Simulation summary

Formula & Space group & System & Theory & Remark & Result \\
\hline
Ru2Mo & P-3m1 & - & optB88-vdW & - & DOS near EF (about ±0.2 eV) 0.994 states/eV per atom; Fermi-surface average of vF 3.926 10⁵ m/s \\
MgMn4O8 & R-3m & FM state & GGA-PBEsol & - & volume 10.3 Å³ per atom \\
LaGdO2S & P3m1 & [11-20] axis strained uniaxially by -3% & MACE-MPA-0 (machine-learned potential) & - & volume 18.4 Å³ per atom \\
CdP2 & Pna21 & - & PBE+D3(BJ) & doubtful: it includes the strain energy of another functional's geometry & formation enthalpy -0.09 eV/atom \\
BaGeCl4 & P4/nmm & - & rev-vdW-DF2 & - & formation enthalpy -1.83 eV/atom \\
Ta4WC5 & R-3m & - & GGA-PBE & - & DOS near EF (about ±0.2 eV) 0.348 states/eV per atom \\
Zr4Hf3N7 & C2/m & (001) in-plane biaxial strain of +2% & GGA-PBEsol & - & volume 11.9 Å³ per atom \\
AuSbO2 & R-3m & - & LDA & doubtful & DOS near EF (about ±0.2 eV) 0.078 states/eV per atom \\
GaAlN2 & P3m1 & - & GW (G0W0@PBE) & - & theoretical band gap 3.90 eV \\
CoCu & Fd-3m & - & LDA & doubtful: it includes the strain energy of another functional's geometry & formation enthalpy 0.15 eV/atom \\
TiNbO4 & Cmmm & - & GGA-PBEsol & - & volume 11.0 Å³ per atom \\
Al4As3Sb & Cm & (010) in-plane biaxial strain of +1.5% & GGA-PBEsol & - & lattice constant a 13.81 Å; b-axis lattice constant 4.067 Å; lattice constant c 7.214 Å; D_calc 3.784 g/cc; average distance from each atom to its closest neighbor 2.501 Å; minimum first-shell distance around As 2.466 Å \\
RuCoNiSi6 & P3m1 & - & GGA-PBEsol & - & volume 13.4 Å³ per atom \\
ZrSnS4 & - & atomically thin sheet, uniaxial strain of +2.4% in the sheet plane, transverse to the shortest primitive vector & r²SCAN & - & electron affinity 6.31 eV \\
MgSiO3 & Cm & - & SevenNet-l3i5+D3(BJ) (machine-learned potential) & - & lowest ω_opt(Γ) (< 0 if imaginary) -48.33 cm-1 \\
Rb2PdC2 & P-3m1 & - & GGA-PBEsol & doubtful & reciprocal of the direction-averaged inverse hole effective mass 0.667 m_0 \\
LuAlO3 & R3m & (0001) in-plane biaxial strain of -1% & r²SCAN & - & theoretical smallest direct gap 4.360 eV \\
AgCuSnBi & P3m1 & - & WC & - & DOS near EF (about ±0.2 eV) 0.404 states/eV per atom; Fermi-surface average of vF 8.155 10⁵ m/s \\
CdMg4S5 & R3m & - & GGA-PBEsol & - & CBM effective mass 0.24 m_0 \\
β-cristobalite SiO2 & Fd-3m & [111] axis strained uniaxially by -2.4% & Vashishta (force field) & - & lowest ω_opt(Γ) (< 0 if imaginary) -167.5 cm-1 \\
HfSi5N8 & Pm & - & PET-MAD-S 1.6 (machine-learned potential) & - & volume 11.4 Å³ per atom \\
RuCo2NiSi8 & C2/m & at 9 GPa & GGA-PBEsol & - & DOS near EF (about ±0.4 eV) 0.329 states/eV per atom \\
CuBiO2 & P4mm & - & SevenNet-l3i5 (machine-learned potential) & - & Hill-averaged shear modulus GH 11.93 GPa; aggregate Young's modulus Y (VRH) 33.09 GPa; stiffness matrix element C11 118.7 GPa; stiffness matrix element C12 98.96 GPa; stiffness matrix element C13 41.91 GPa; stiffness matrix element C33 30.05 GPa \\
ZrTi3O8 & P2 & uniaxially strained by +1.6% along [001], zero transverse strain & HSE03 & - & theoretical band gap 3.99 eV \\